beta1-ZnNi, at a (001) biaxial strain of +3% / PBE / DOS within ~0.4 eV of EF: 0.430 states/eV per atom
TaSi2, (001) film, about 8 Å thick, with Ge for the outermost Si / r²SCAN+D3(BJ) / electron work function: 4.2 eV